When CuCa₂O₂I (R3̄m) is calculated with MGGAC (remark: doubtful), the harmonic average of the effective mass of holes over crystal directions is 4.072 m₀.
When ordered Cs₀.₅Na₀.₅MgSb₀.₅As₀.₅ (Imm2) is calculated with optPBE-vdW, the volume per atom is 32.3 Å³/atom.
We ran vdW-DF3-opt1 on Hf₃S₃SeTe₂ (P31m) and found that its volume per atom is 24.9 Å³/atom.
We ran PET-OMAD-S (machine-learned potential) on the Y-Pt-Cu compound Y₂PtCu (Fm3̄m) and found that its formation enthalpy is -0.75 eV/atom.